Simulation summary

According to r2SCAN meta-GGA, an NbOI2-type monolayer of TaOBrI (Br above, I below) (relaxed from a polar initial structure) (remark: not checked against measurements; it has no polar well) has a lattice constant along the M–O chain axis of 3.859 angstrom, a lattice parameter along the halogen-bridged axis of 7.247 angstrom, a thickness between the outermost atomic planes of 4.42 angstrom, a metal dimerization d_long − d_short across the halogen bridges of 1.204 angstrom and a vacuum-to-vacuum electrostatic potential step (top minus bottom) of -0.614 V.